Crystal	Space group	System	Theory	Remark	E_surf [J/m^2]
tetragonal SnZr2 (110) surface	I4/mmm, tetragonal	13.1 Å slab	PET-MAD-S 1.6 (machine-learned potential)	-	1.49
rhombohedral ZnHgS2 (11-20) surface	R3m, rhombohedral	4.0 Å slab	HSE06	-	0.20
tetragonal AlZn4Au5 (110) surface	P4/mmm, tetragonal	4.5 Å slab	HSE06	doubtful: it includes the strain energy of another functional's geometry	0.73
trigonal ZnCd2Se3 (10-10) surface	P31m, trigonal	6.3 Å slab	PET-OMAD-S (machine-learned potential)	-	0.32
orthorhombic Sn2Ni3Sb (100) surface	Cmcm, orthorhombic	17.7 Å slab	r²SCAN	-	1.34
tetragonal NiCaPN (100) surface	P4/nmm, tetragonal	10.9 Å slab	HSE06	doubtful: it includes the strain energy of another functional's geometry	1.26
tetragonal ZnMg2N2 (110) surface	I4/mmm, tetragonal	11.1 Å slab	rev-vdW-DF2	doubtful: it includes the strain energy of another functional's geometry	0.79
orthorhombic hafnium germanate (001) surface	P2_12_12, orthorhombic	11.0 Å slab	r²SCAN	doubtful: the cell's symmetry or starting geometry may have kept it from a lower structure	3.07
monoclinic GaInAsSb (010) surface	Cm, monoclinic	8.6 Å slab	PET-MAD-S 1.6+D3(BJ) (machine-learned potential)	-	0.61
Hf4NbZn5	P4/mmm	(101) surface, 9.8 Å film	BEEF-vdW	doubtful: it includes the strain energy of another functional's geometry	1.87
half-Heusler NiZrGe (110) surface	-	8.2 Å slab	MACE-MPA-0 (machine-learned potential)	-	1.85
rhombohedral Zn3Ca2Sr2 (0001) surface	R-3m, rhombohedral	8.8 Å slab	HSE06	doubtful: it includes the strain energy of another functional's geometry	0.26